First-principles data

crystal	symmetry	case	functional	remark	result
BaLi2Ga	R-3m, no. 166	-	GGA-PBEsol	-	enthalpy of formation -0.16 eV atom⁻¹
Ge4SiC3	Pmm2, no. 25	-	rev-vdW-DF2	doubtful: the gap is so narrow that the bands may be inverted	conduction-band effective mass 0.25 m_e
Ba2Pd4AuBi3	P-4m2	-	optPBE-vdW	-	density of states within about 0.2 eV of the Fermi energy 0.514 states/eV per atom
alpha-PbO	P4/nmm	+6.75% shear strain between [100] and [001]	HISS	doubtful	hole effective mass (harmonic mean over directions) 2.588 m_e
AgCu3Al6	P3m1	-	PET-OMat-S (machine-learned potential)	-	single-crystal elastic constant C44 27.86 GPa; polycrystalline Poisson's ratio ν (Hill average) 0.363; longitudinal acoustic velocity (polycrystalline average) 5.183 km/s; transverse sound velocity vt of the polycrystalline aggregate 2.404 km/s; θD from elastic constants 321.8 K
Sn2Hg2SSeTe2	R3m, no. 160	-	PET-OMat-S (machine-learned potential)	without LO-TO splitting	top zone-centre optical mode 156 1/cm
magnesium acetylide	P42/mnm, no. 136	biaxial ε∥ = +0.75%, (110) plane	mTASK	doubtful	hole effective mass (harmonic mean over directions) 1.349 m_e
La3FeGaS7	P63, no. 173	ferromagnetic configuration	HSE12s	-	computed smallest direct gap 3.654 eV; maximum spin magnetic moment on a single atom 0.000 Bohr magnetons